crystal & space group & method & result \\
\hline
LaPdPb & P-62m & r2SCAN meta-GGA & reflectance at 450 nm 44 %; reflectance at 550 nm 51 %; reflectance at 633 nm 53 %; reflectance at 650 nm 55 % \\
gadolinium copper oxide (GdCuO$_2$) & No. 166 & r2SCAN shifted to the HSE06 gap & E$_{onset}$ (direct absorption, α = 1/μm) 3.99 eV; calculated E$_{onset}$ − E$_g$ 0.10 eV; E$_{onset}$ (direct absorption, α = 10/μm) 4.05 eV; coefficient of direct absorption for 589 nm light 0.00 per μm; η$_{max}$ of an ideal 0.5 μm thick solar cell (direct transitions only) 0.0 % \\
Sc-Pd-Zn compound ScPd$_9$Zn$_2$ & No. 123 & r2SCAN meta-GGA & plasma energy ħω_p 4.40 eV; rms band velocity at the Fermi level 3.37 ×10⁵ m/s; product of electrical resistivity ρ and carrier mean free path λ 10.4 ×10⁻¹⁶ Ω m²; minimum plasma frequency 3.79 eV; plasma frequency along the direction where it is highest 4.67 eV; ρλ product along the best axis 9.54 ×10⁻¹⁶ Ω m² \\
Y5InSn2 & I4/mcm & r2SCAN meta-GGA & NN Y–Sn separation 3.08 angstrom; NN Y–In separation 3.38 angstrom \\
Tl2VSe2F & P21/m & r2SCAN meta-GGA & m(V) 1.92 μ_B \\
Co5AlO8 & R-3m & HSE06 hybrid DFT & calculated smallest direct gap 3.43 eV \\
Nb2MnFe & Fm-3m & r2SCAN meta-GGA & Nb 4d electron count per atom (filled states) 4.3; Nb 4d-band center vs. E$_F$ (occupied states) -2.69 eV; Mn 3d electron count per atom (filled states) 5.9; Mn 3d-band center vs. E$_F$ (occupied states) -1.83 eV; Fe 3d electron count per atom (filled states) 6.8; Fe 3d-band center vs. E$_F$ (occupied states) -2.21 eV \\
La2RhZn3Ga4 & P-4m2 & r2SCAN meta-GGA & V/N 19 Å³ per atom \\
Mg8Ag2Sn & C2/m & r2SCAN meta-GGA & electronic density of states at the Fermi level N(E$_F$) 0.33 per eV per atom \\
Zr-Ti compound ZrTi$_2$ & No. 63 & r2SCAN meta-GGA & unscreened Drude plasma frequency ħω_p 2.51 eV; minimum unscreened ħω_p over polarizations 2.36 eV; lowest-energy plasmon 9.34 eV; solar absorptance α$_s$ (opaque) 39 %; T$_{vis}$ of a 10 nm film 17 %; hyperbolic spectral bandwidth Δ(ħω) 0.00 eV \\
magnesium vanadium oxide (MgV$_4$O$_8$) & No. 6 & HSE06 hybrid DFT & calculated smallest direct gap 1.47 eV \\
potassium sodium oxide (KNaO) & No. 129 & r2SCAN meta-GGA & incompressibility 43 GPa \\